Crystal  Theory  Distance to the nearest C atom (at the easiest hop's saddle) [Å]  Height above the clean surface's outermost atom (at the easiest hop's saddle) [Å]  Bader charge (at the easiest hop's saddle) [e]  Magnitude of its Hirshfeld spin moment (at the easiest hop's saddle) [μB]
Nb/TaC(100) (single adatom, bare surface)  r²SCAN+rVV10  1.98  1.81  0.51  0.00
Ru₁ on 1.5% biaxially strained (tensile) graphene  r²SCAN+rVV10  2.01  2.00  0.37  1.87